Calculated properties

When V_O in amorphous In-Ga-O (In:Ga = 3:1 at. ratio) is calculated with DFT (r2SCAN) (remark: a learned potential made the glass; probably too shallow; leaves out levels buried in the valence band; some of its traps are shallow in r2SCAN, and may ionise in a larger cell), the standard deviation over sites of the filled Kohn-Sham defect level (charge 0) is 0.26 eV.
When O vacancy in amorphous In–Ga–Zn–O with a cation ratio In:Ga:Zn of 4:2:3 is calculated with DD-PBE0 (remark: a learned potential made the glass; may be too deep; leaves out levels buried in the valence band; some of its traps are shallow in r2SCAN, and may ionise in a larger cell), the standard deviation over sites of the filled Kohn-Sham defect level (charge 0) is 0.42 eV.
We ran HSE06 (relaxed in HSE06) on O vacancy in amorphous In–Ga–Zn–O with a cation ratio In:Ga:Zn of 1:4:1 (remark: a learned potential made the glass; probably too shallow; leaves out levels buried in the valence band; some of its traps are shallow in r2SCAN, and may ionise in a larger cell) and found that its standard deviation over sites of the filled Kohn-Sham defect level (charge 0) is 0.37 eV.
We ran HSE06 (relaxed in HSE06) on an O vacancy holding one H in amorphous In-Ga-Zn oxide (In:Ga:Zn = 2:1:3) (remark: a learned potential made the glass; not checked against measurements; leaves out levels buried in the valence band; some of its traps are shallow in r2SCAN, and may ionise in a larger cell) and found that its standard deviation over sites of the filled Kohn-Sham defect level (charge -1) is 0.30 eV.
We ran HISS on O vacancy in amorphous In–Ga–Zn–O with a cation ratio In:Ga:Zn of 2:1:1 (remark: a learned potential made the glass; leaves out levels buried in the valence band; some of its traps are shallow in r2SCAN, and may ionise in a larger cell) and found that its standard deviation over sites of the filled Kohn-Sham defect level (charge 0) is 0.43 eV.
When an O vacancy holding one H in amorphous Ga-Zn oxide (Ga:Zn = 1:2) is calculated with DFT (r2SCAN) (remark: a learned potential made the glass; not checked against measurements; leaves out levels buried in the valence band; some of its traps are shallow in r2SCAN, and may ionise in a larger cell), the standard deviation over sites of the filled Kohn-Sham defect level (charge -1) is 0.34 eV.
When interstitial H in amorphous In-Ga-Zn oxide (In:Ga:Zn = 1:3:6) is calculated with DFT (r2SCAN) (remark: a learned potential made the glass; not checked against measurements; leaves out levels buried in the valence band; some of its traps are shallow in r2SCAN, and may ionise in a larger cell), the standard deviation over sites of the filled Kohn-Sham defect level (charge -1, as a hydroxyl beside two trapped electrons) is 0.34 eV.
We ran HISS on interstitial H in amorphous In-Ga-Zn oxide (In:Ga:Zn = 2:1:2) (remark: a learned potential made the glass; not checked against measurements; leaves out levels buried in the valence band; some of its traps are shallow in r2SCAN, and may ionise in a larger cell) and found that its standard deviation over sites of the filled Kohn-Sham defect level (charge -1, as a hydroxyl beside two trapped electrons) is 0.53 eV.
We ran DD-PBE0 on interstitial H in amorphous In-Ga oxide (In:Ga = 1:2) (remark: a learned potential made the glass; not checked against measurements; leaves out levels buried in the valence band; some of its traps are shallow in r2SCAN, and may ionise in a larger cell) and found that its standard deviation over sites of the filled Kohn-Sham defect level (charge -1, as a hydroxyl beside two trapped electrons) is 0.42 eV.
When oxygen vacancy in amorphous InGaZnO$_4$ (cooling rate 3 K/ps) is calculated with HISS (remark: a learned potential made the glass; leaves out levels buried in the valence band; some of its traps are shallow in r2SCAN, and may ionise in a larger cell), the standard deviation over sites of the filled Kohn-Sham defect level (charge 0) is 0.47 eV.
We ran HISS on an O vacancy in amorphous In-Ga-Zn oxide (In:Ga:Zn = 2:3:1) (remark: a learned potential made the glass; leaves out levels buried in the valence band; some of its traps are shallow in r2SCAN, and may ionise in a larger cell) and found that its standard deviation over sites of the filled Kohn-Sham defect level (charge 0) is 0.62 eV.
We ran DD-PBE0 on V_O in amorphous In-Zn-O (In:Zn = 5:1 at. ratio) (remark: a learned potential made the glass; may be too deep; leaves out levels buried in the valence band; some of its traps are shallow in r2SCAN, and may ionise in a larger cell) and found that its standard deviation over sites of the filled Kohn-Sham defect level (charge 0) is 0.38 eV.